Calculated properties

When the reaction H2O(g) → O(surface) + H2(g) on O adsorbed at 4.4 per nm² on H-terminated Ge(110) (one H on each top Ge) (in-plane supercell area: 1.36 nm2) is calculated with rev-vdW-DF2//r2SCAN+rVV10 (remark: r2SCAN+rVV10 missed its lab check on metals), the mean reaction energy between zero coverage and this coverage is -0.31 eV.
When the reaction HF(g) → F(surface) + 1/2 H2(g) on clean p(2×2)-reconstructed Si(100) surface with asymmetric (buckled) dimers after uptake of 13.5 F atoms/nm² (in-plane supercell area: 1.18 nm2) is calculated with RPBE//r2SCAN+rVV10 (remark: r2SCAN+rVV10 missed its lab check on metals; a rebuilt layer, which a real surface needn't reach), the mean reaction energy between zero coverage and this coverage is -1.35 eV.
We ran RPBE//r2SCAN+rVV10 on the reaction 1/2 S2(g) → S(surface) on hexagonal 4H-SiC(11-20), initially bare, with S adsorbed at 0.9 per nm² (in-plane supercell area: 1.07 nm2) (remark: r2SCAN+rVV10 missed its lab check on metals) and found that its mean reaction energy between zero coverage and this coverage is -1.73 eV.